Calculated properties

crystal & system & method & remark & result \\
\hline
clean rutile SnO2(110) surface & etch step CH2F2(g) → CH2F (on 1 O and 1 Sn) + F (on 1 Sn) (CH2F2 breaking its C-F bond), cell area 1.29 nm² & r2SCAN+rVV10 & sensitive to the slab's thickness & scissile F–C bond length in the transition structure 1.99 angstrom; lower-bound value of the transition structure's imaginary frequency 281 cm⁻¹ \\
clean β-Mo2N(001) surface & etch step CH3F(g) → CH3 (on 1 Mo) + F (on 1 Mo) (CH3F breaking its C-F bond), 1.44 nm² supercell & r2SCAN+rVV10 & its electronic state is in doubt; r2SCAN+rVV10's magnetism here may be an artefact; the surface is metastable, as it has a lower form & r(F-C) at the TS, bond broken 1.85 angstrom; lower bound for the TS imaginary mode (magnitude) 650 cm⁻¹ \\